When AgSeO3 [P21/m] (+4.5% biaxial strain in the (001) plane, other dimensions held) is calculated with r2SCAN+D4, the calculated E_g (direct) is 1.006 eV. When Ta [Im-3m] is calculated with LDA, the DOS within ~0.2 eV of E_F is 1.384 states/eV per atom, the Fermi-surface average of v_F is 5.886 10⁵ m/s, the directionally averaged bare plasma frequency is 8.932 eV and the direction-averaged ρλ is 4.186 10⁻¹⁶ Ω m². As measured, Ta (Im-3m) has a plasma energy of 6.2 eV. We ran PET-MAD-S 1.6 (machine-learned potential) on RuPt2AuAl2 [P-4m2] and found that its min. optical phonon freq. at Γ (imag. as negative) is 77.53 cm⁻¹. When TlScF6 [R-3] is calculated with r2SCAN (remark: doubtful: two programs disagree under PBEsol), the cell volume per atom is 15.3 Å^3/atom.